First-principles data

We ran HSE06 on CsAuZnTeSe (space group C2/m) and found that its volume is 33.3 Å³ per atom.
We ran PBEsol on RhPt<sub>2</sub>Al<sub>4</sub> (space group No. 166) and found that its bulk modulus is 175 GPa.